amorphous InGaZnO4 of low density (5.24 g/cm³), Zn atom (with a share of the trapped electrons; neighbours O at 1.95 and 2.18 Å; H at 1.97 Å; nearest metal In at 2.61 Å; 1.47 Å from the defect) at an O vacancy holding one H (charge -1; as H on metal; the missing O was bonded to 1 In, 1 Ga and 1 Zn; nearest metals Zn at 1.5 Å, Ga at 1.9 Å, In at 2.2 Å, Zn at 2.7 Å and In at 3.1 Å); HSE06 ΔSCF on r²SCAN geometries (remark: not checked against measurements; a learned potential made the glass; metals trap two of the electrons, and in HSE06 such forms are almost never as stable as charge +1; without the cell's charged background, about 0.2 eV higher per unit of positive charge); XPS chemical shift ΔE_b of the Zn 2p level relative to its mean in the defect-free film 0.61 eV
amorphous InGaZnO_x (In/Ga/Zn molar ratio 1/3/2), Zn atom (neighbours O at 1.98, 2.00, 2.02 and 2.07 Å; nearest metal Ga at 3.03 Å), melt-quench model no. 3, without defects; r²SCAN ΔSCF (remark: not checked against measurements; a learned potential made the glass); XPS chemical shift ΔE_b of the Zn 2p level relative to its mean in the defect-free film -0.20 eV